First-principles data

At the r2SCAN level, Ca2HgO2I2 (C2/m) shows a density ρ of 5.512 g/cc, an average nearest-neighbour interatomic distance of 2.499 Å, a unit-cell edge length a of 11.94 Å, a b-axis lattice constant of 4.032 Å, a c-axis lattice parameter of 8.542 Å and a cell angle beta (conventional cell) of 123.9 degrees.

According to r2SCAN, VNbO4 (Cmmm, orthorhombic) has a density ρ of 5.214 g/cc, an average nearest-neighbour interatomic distance of 1.987 Å, a unit-cell edge length a of 6.569 Å, a b-axis lattice constant of 6.677 Å, a c-axis lattice parameter of 3.018 Å and a smallest separation between any vanadium atom and another atom of 1.995 Å.

At the r2SCAN level, YbIn2O4 (C2/m, monoclinic) shows a density ρ of 7.659 g/cc, an average nearest-neighbour interatomic distance of 2.085 Å, a unit-cell edge length a of 6.242 Å, a b-axis lattice constant of 3.605 Å, a c-axis lattice parameter of 9.230 Å and a cell angle beta (conventional cell) of 103.0 degrees.

At the r2SCAN+rVV10 level, ordered SnW0.5Mo0.5Te4 (P3m1, trigonal) shows a density ρ of 7.476 g/cc, an average nearest-neighbour interatomic distance of 2.882 Å, a unit-cell edge length a of 3.656 Å, a c-axis lattice parameter of 29.51 Å and a mean distance d_avg of the 3 nearest atoms from the Te site of 2.882 Å.

At the r2SCAN level, ZrTaW (Imma, orthorhombic) shows a density ρ of 13.05 g/cc, an average nearest-neighbour interatomic distance of 2.864 Å, a unit-cell edge length a of 5.363 Å, a b-axis lattice constant of 5.604 Å, a c-axis lattice parameter of 7.722 Å and a mean distance d_avg of the 6 nearest atoms from the Ta site of 2.758 Å.

According to r2SCAN+D3(BJ), LiGaSe2 (Ibam) has a density ρ of 4.436 g/cc, an average nearest-neighbour interatomic distance of 2.484 Å and a c-axis lattice parameter of 6.145 Å. Experimentally, LiGaSe2 (Pna21) has a density of 4.24 g/cm³ (single crystal, calculated from X-ray cell).

At the r2SCAN+D3(BJ) level, Sn3S4Te2 (P3m1, trigonal) shows a density ρ of 5.259 g/cc, an average nearest-neighbour interatomic distance of 2.675 Å, a unit-cell edge length a of 3.797 Å, a c-axis lattice parameter of 18.70 Å and an average first-shell bond length around the Sn site of 2.615 Å.

According to PBEsol, RuNiPtTi (F-43m, cubic) has a density ρ of 12.24 g/cc, an average nearest-neighbour interatomic distance of 2.608 Å, a unit-cell edge length a of 6.024 Å and a mean distance d_avg of the 8 nearest atoms from the Ti site of 2.608 Å.